Calculated properties

DFT-r2SCAN run on Yb₅Si₄ (Pnma, no. 62) finished: magnitude of the Yb spin magnetic moment with spin-orbit coupling = 0.24 Bohr magnetons, total spin moment (SOC included) = 1.29 μB per formula unit
DFT-r2SCAN run on Pt₉RhMg₂ (P4/mmm, no. 123) finished: magnitude of the Rh spin magnetic moment with spin-orbit coupling = 0.77 Bohr magnetons
r²SCAN+rVV10 run on PaNaTe₂ (R3̄m, no. 166) finished: magnitude of the Pa spin magnetic moment with spin-orbit coupling = 1.36 Bohr magnetons
r²SCAN+U run on ZnNiAu2O6 (C2/c) finished: magnitude of the Ni spin magnetic moment with spin-orbit coupling = 1.39 Bohr magnetons, total spin moment (SOC included) = 0.07 μB per formula unit